With PBEsol, we obtain for tetragonal HfTi3O8 [I-42m] (remark: doubtful: the cell and its end members may not have kept one structure) an enthalpy of mixing ΔH_mix from the P42/nmc end members HfO2 and TiO2 of -9.873 meV per atom.